Task: estimate the r2SCAN result for VTaO₄ (space group Pnc2) (remark: doubtful: it includes the strain energy of another functional's geometry).
Answer: E_form -2.92 eV/atom

Q: What does AM05 give for GaAl₆NAs₆ (space group Cm)?
A: The E_form is -0.43 eV/atom.

Task: estimate the PBEsol result for Zn₄GeSiO₈ (space group I4̄).
Answer: E_form -1.86 eV/atom

Task: estimate the SevenNet-l3i5 (machine-learned potential) result for NiCu (space group P6₃/mmc).
Answer: E_form 0.02 eV/atom

Task: estimate the PET-OMat-S+D3(BJ) (machine-learned potential) result for Al2AsSb (space group P3m1).
Answer: E_form -0.19 eV/atom

Q: What does PBEsol give for MnFeF4 (space group Cmmm)?
A: The E_form is -2.06 eV/atom.

Q: What does PBE give for In4AsSb3 (space group R3m)?
A: The E_form is -0.15 eV/atom.

Q: What does PBE give for SnGeSb₄Te₈ (space group P1)?
A: The E_form is -0.07 eV/atom.

Task: estimate the PET-OMat-S (machine-learned potential) result for MgCdZn₄S₆ (space group R3m).
Answer: E_form -0.87 eV/atom

Q: What does MACE-MPA-0 (machine-learned potential) give for InSbNAs (space group R3m) (remark: doubtful: it relaxed to a cell whose proportions differ from the given one's by over 8%)?
A: The E_form is 0.28 eV/atom.

Task: estimate the PBE result for PbCdSe₂ (space group R3m).
Answer: E_form -0.48 eV/atom

Q: What does r2SCAN give for HfTi₆N₇ (space group C2/m)?
A: The E_form is -1.97 eV/atom.